Simulation summary

With r²SCAN, we obtain for orthorhombic ZnGeN$_2$ [Pna2$_1$] (under biaxial strain of +2.25% in the (001) plane) a calculated bandgap energy of 2.10 eV. Measurements on unstrained ZnGeN2 (Pna21) find a band gap of 3.2 eV.

Calculations on WMo2S4Te2 [Cm] (+2% uniaxial strain along [010], other dimensions held) with r²SCAN+D3(BJ) yield a calculated bandgap energy of 0.85 eV.

With LDA, we obtain for Cu$_3$Au$_2$Sn [C2/m] (remark: doubtful: it relaxed to a cell whose proportions differ from the given one's by over 8%) a calculated bandgap energy of 0.00 eV.

Calculations on Ti2Co3NiAl6 [I4mm] (at 6 GPa) with WC yield a calculated bandgap energy of 0.00 eV.

Calculations on scheelite SrWO$_4$ [I4$_1$/a] with r²SCAN yield a calculated bandgap energy of 4.90 eV.

Calculations on Be$_3$Zn$_2$SeTe$_4$ [R3m] (-2.25% uniaxial strain parallel to [11$\bar{2}$0]) with r²SCAN yield a calculated bandgap energy of 1.55 eV.

With optB86b-vdW, we obtain for KBr$_3$ [P$\bar{1}$] a calculated bandgap energy of 1.74 eV.

With PBE0, we obtain for Li2SnGeSe3S [Cm] (+1.6% biaxial strain in the (100) plane, other dimensions held) a calculated bandgap energy of 2.91 eV.